Simulation summary

crystal & theory & remark & result \\
\hline
tetragonal Nb$_3$Si(100) covered by bct In(001) & r2SCAN+rVV10 & - & work of separation 2.55 J/m²; shortest distance across 2.65 Å; contact potential 0.451 eV \\
P4/nmm Ba2OTe(001) on Fm-3m KI(100) & r2SCAN+rVV10 & - & work of separation 0.419 J/m²; shortest distance across 3.60 Å; interface dipole -0.0888 eV \\
tetragonal ZnF$_2$(101) covered by triclinic HfZrO$_4$(110) [baddeleyite (110)] & r2SCAN+rVV10 & - & work of separation 1.51 J/m²; shortest distance across 1.87 Å; interface dipole -1.36 eV \\
hexagonal CuScO$_2$(10$\bar{1}$0) covered by rhombohedral NiBr$_2$(0001) & r2SCAN+rVV10 & - & work of separation 0.304 J/m²; shortest distance across 3.21 Å; interface dipole 0.238 eV \\
I4/mcm W5Si3(100) on Pna21 CdP2(010) & r2SCAN+rVV10 & this method failed a lab check: work of separation & work of separation 2.08 J/m² \\
orthorhombic GeS(100) covered by face-centered cubic Pd(111) & r2SCAN+rVV10 & this method failed a lab check: work of separation & work of separation 1.78 J/m² \\
orthorhombic Te$_2$SO$_7$(010) covered by trigonal BaMg$_2$Sb$_2$(10$\bar{1}$1) & r2SCAN+rVV10 & - & work of separation 0.295 J/m²; shortest distance across 2.05 Å; interface dipole -1.03 eV \\
Fm-3m Al(100) on Im-3m Cr(100) & r2SCAN+rVV10 & - & work of separation 3.36 J/m²; shortest distance across 2.50 Å; contact potential 0.526 eV \\